{"compound": "amorphous Al2O3 film surface with an areal OH density of 7.2/nm²", "system": "reaction Mo(cht)(CO)3 → Mo(cht)(CO)2* + CO (Mo(cht)(CO)3 = tricarbonyl(cycloheptatriene)molybdenum) at a full inhibitor layer of acetylacetone (enol) (bound by Hacac + OH* → C5H7O2* + H2O; 3.6 per nm²), cell footprint 1.11 nm², gas pressure set to 10 Pa", "method": "transition-state theory on rev-vdW-DF2//r2SCAN+rVV10", "remark": "not checked against measurements; a surface atom is drawn up, over an unknown barrier; an unconfirmed saddle; one patch of a glass that a learned potential made; the slab has a lower form; with estimated vibrations", "log10(k/s⁻¹) from the adsorbed state at 250 °C": -14.4}
{"compound": "Ru_3/Gr", "system": "lowest-energy non-flat-lying structure", "method": "r2SCAN+rVV10", "minimum Ru–Ru distance within the cluster [Å]": 2.24, "shortest adsorbate–C(surface) distance [Å]": 2.07, "Bader charge transfer from the cluster to the support (positive when the cluster loses electrons) [e]": 0.64, "net spin magnetisation of the cluster by Hirshfeld partitioning [μB]": 2.0, "metal–support adhesion energy of the whole cluster, with the free cluster held in its adsorbed shape (positive if bound) [eV]": 2.51}
{"compound": "CoPdO2 delafossite", "system": "cell and coordinates from the r²SCAN meta-GGA", "method": "DFT-r2SCAN", "v_F (Fermi-surface average) [×10⁵ m/s]": 6.77}
{"compound": "monoclinic ZrO2", "space_group": "#14", "system": "C_O–Nb_Zr complex, q = -1, 4-coordinate O site, point group C1", "method": "DFT-r2SCAN", "C–Nb bond length at the defect [Å]": 1.932, "total spin magnetic moment [μB]": 0}
{"compound": "fluorite-type CoSi2", "system": "cell and coordinates from the r²SCAN meta-GGA", "method": "LAK + Boltzmann transport with a constant mean free path", "remark": "not checked against measurements", "orbital contribution to the transverse MR ratio (3-axis avg., B·λ = 100 T·nm) [%]": 0.16, "orbital contribution to the transverse MR ratio (3-axis avg., B·λ = 1000 T·nm) [%]": 6.2, "orbital Δρ_∥/ρ_0 averaged over three axes at Bℓ = 100 T·nm [%]": 0.12, "orbital Δρ_∥/ρ_0 averaged over three axes at Bℓ = 1000 T·nm [%]": 4.8}
{"compound": "gas-phase reaction AlH(CH3)Br → Al(CH3) + HBr", "method": "ωB97M(2)//PBE0-D3(BJ)", "remark": "the same calculation in ωB97M-V missed its lab check", "heat of reaction, ΔH, at 298 K [kJ mol⁻¹]": 270.0}
{"compound": "formation of GeH3(OH) and SiH4 from H2O and SiH3(GeH3) in aqueous solution", "system": "1 M undissociated species in pure water, implicit solvent only", "method": "r2SCAN-D4/SMD//B3LYP-D4", "remark": "checked against only a few measurements", "Gibbs free energy change for the reaction at 25 °C [kJ mol⁻¹]": -5.9}
{"compound": "SiH4 adsorbed on Ir(111) precovered with 7.8 F per nm²", "system": "1.03 nm² cell", "method": "rev-vdW-DF2", "remark": "this method missed its lab check on clean surfaces; an adsorbed state may be short-lived; only a state on top of the layer, and a chemisorbed one may have been missed; it may split as it lands", "adsorbate binding energy (negative = attractive) [eV]": -0.15}